With r2SCAN+rVV10, we obtain for C10H18OS4 (space group P21) a number of 3p electrons per sulfur atom in filled states of 4.0 and an occupied S 3p band center relative to the valence band maximum of -2.33 eV.